ZrIr2Si (Cmcm), (001) surface, 13.8 Å film | r²SCAN | mean NN distance: 2.445 angstrom | slab thickness between the outermost nuclei: 12.92 angstrom | shortest interatomic contact: 2.290 angstrom